## ordered SrS₀.₈Se₀.₂ (C2/m, No. 12), (100) face, 6.1 Å thick film
r²SCAN+D3(BJ)-ATM results
electron affinity: 2.7 eV

## trigonal Na₃InCl₆, (0001) face, 6.2 Å thick film
r²SCAN+D4 results
electron affinity: 2.4 eV

## VNbO₄ (P4̄2₁m, No. 113), (100) face, 9.4 Å thick film
vdW-DF results
electron affinity: 5.1 eV

## KGeVCl₆ (P312, No. 149), (112̄0) face, 6.5 Å thick film
GGA-PBEsol results
electron affinity: 4.6 eV

## LaInPo₂ (Amm2, No. 38), (110) face, 9.7 Å thick film
HISS+SOC results
electron affinity: 3.1 eV

## ScGa₂N₃ (Cmc2₁, No. 36), (010) face, 8.6 Å thick film
r²SCAN+D3(BJ)-ATM+SOC results
electron affinity: 3.3 eV

## CuMoO4-III (P-1), (001) surface, 5.8 Å film
HSE results
remark: not the ground state
electron affinity: 5.7 eV

## ordered Ga₁.₅Al₀.₅NP (R3m, No. 160), (112̄0) face, 3.5 Å thick film
LDA results
electron affinity: 3.6 eV